Cr1 Mn1 Ti1 V1 (P4mm) / PBEsol / density of states within about 0.2 eV of the Fermi energy: 0.936 states/eV per atom / mean Fermi velocity ⟨v_F⟩: 4.079 10⁵ m/s / G_H: 80.50 GPa / Hill-averaged Young's modulus: 214.8 GPa / elastic modulus C11: 380.4 GPa / elastic modulus C12: 141.2 GPa
ordered Mg0.25Zn0.75Rh (R-3m) / N12 / density of states within about 0.2 eV of the Fermi energy: 0.698 states/eV per atom
ZrCo4Ge6 (I-42m), (001) surface, 12.8 Å film / HSE06 / density of states within about 0.2 eV of the Fermi energy: 0.287 states/eV per atom
orthorhombic Cu3Ge / r2SCAN / density of states within about 0.2 eV of the Fermi energy: 0.265 states/eV per atom